Calculated properties

Within EAM (force field), CoPd₂Ni₂ intermetallic (I4mm) is found to have a shear modulus (Hill average) of 52.87 GPa, a Young's modulus (Hill average) of 142.9 GPa, an elastic constant C11 of 243.7 GPa, an elastic constant C12 of 95.45 GPa, an elastic constant C13 of 143.4 GPa and an elastic constant C33 of 187.7 GPa.
rubidium palladium nickel hydride (Rb₂PdNiH₆) (P3̄m1) (at the lattice parameters of K₂PdNiH₆) was studied in DFT (PBEsol), where its shear modulus (Hill average) equals 16.58 GPa, its Young's modulus (Hill average) equals 43.63 GPa, its elastic constant C11 equals 51.83 GPa, its elastic constant C12 equals 26.86 GPa, its elastic constant C13 equals 11.80 GPa and its elastic constant C33 equals 185.4 GPa.
potassium gallium lead sulfide (KGaPbS₄) (I4̄) (at the lattice parameters of KGaSnS₄) was studied in DFT (PBEsol), where its shear modulus (Hill average) equals 8.50 GPa, its Young's modulus (Hill average) equals 22.18 GPa, its elastic constant C11 equals 40.44 GPa, its elastic constant C12 equals 11.48 GPa and its elastic constant C13 equals 12.99 GPa.
Within PET-OMat-S (machine-learned potential), strontium tin telluride (SrSn₅Te₆) (C2/m) is found to have a shear modulus (Hill average) of 18.82 GPa, a Young's modulus (Hill average) of 48.15 GPa, a Poisson's ratio (Hill average) of 0.279, a longitudinal speed of sound in a polycrystal of 3.231 km/s, a transverse speed of sound in a polycrystal of 1.789 km/s and an elastic Debye temperature of 183.1 K.
Within PET-OMat-S (machine-learned potential), Fe6InSi (R-3m) is found to have a shear modulus (Hill average) of 49.74 GPa, a Young's modulus (Hill average) of 132.2 GPa, an elastic constant C11 of 239.2 GPa, an elastic constant C12 of 79.07 GPa, an elastic constant C13 of 65.17 GPa and an elastic constant C33 of 260.3 GPa.
lead nickel chloride (PbNi₂Cl₆) (P3̄1m) was studied in MACE-MPA-0 (machine-learned potential), where its shear modulus (Hill average) equals 17.36 GPa, its Young's modulus (Hill average) equals 45.59 GPa, its elastic constant C11 equals 67.74 GPa, its elastic constant C12 equals 32.34 GPa, its elastic constant C13 equals 27.45 GPa and its elastic constant C33 equals 58.02 GPa.
AsGa₂In₄P₅ (P3m1) was studied in GFN1-xTB (tight binding), where its shear modulus (Hill average) equals 26.96 GPa, its Young's modulus (Hill average) equals 71.27 GPa, its elastic constant C11 equals 102.9 GPa, its elastic constant C12 equals 48.12 GPa, its elastic constant C13 equals 43.76 GPa and its elastic constant C33 equals 123.4 GPa.
Ti₃Cu₂Al₄ intermetallic (C2/m) was studied in PET-OMAD-S (machine-learned potential), where its shear modulus (Hill average) equals 70.46 GPa, its Young's modulus (Hill average) equals 174.7 GPa, its Poisson's ratio (Hill average) equals 0.240, its longitudinal speed of sound in a polycrystal equals 6.610 km/s, its transverse speed of sound in a polycrystal equals 3.867 km/s and its elastic Debye temperature equals 519.7 K.
Within r2SCAN meta-GGA, KAcFeH6 (P3m1) is found to have a shear modulus (Hill average) of 26.03 GPa, a Young's modulus (Hill average) of 63.88 GPa, an elastic constant C11 of 122.5 GPa, an elastic constant C12 of 33.68 GPa and an elastic constant C13 of 11.12 GPa.
Within MACE-MPA-0 (machine-learned potential), YScOS2 (P4/nmm) is found to have a shear modulus (Hill average) of 40.41 GPa, a Young's modulus (Hill average) of 104.5 GPa, an elastic constant C11 of 157.2 GPa, an elastic constant C12 of 54.79 GPa, an elastic constant C13 of 47.78 GPa and an elastic constant C33 of 145.5 GPa.
Zn5SeTe4 (I-4m2) was studied in Stillinger-Weber (force field), where its shear modulus (Hill average) equals 23.71 GPa, its Young's modulus (Hill average) equals 62.77 GPa, its elastic constant C11 equals 93.00 GPa, its elastic constant C12 equals 39.14 GPa, its elastic constant C13 equals 46.70 GPa and its elastic constant C33 equals 83.16 GPa.
Within PET-MAD-S 1.6 (machine-learned potential), Ag₂CdSe₄Si (I4̄2m) is found to have a shear modulus (Hill average) of 14.58 GPa, a Young's modulus (Hill average) of 39.99 GPa, an elastic constant C11 of 62.98 GPa, an elastic constant C12 of 46.17 GPa, an elastic constant C13 of 44.70 GPa and an elastic constant C33 of 69.31 GPa.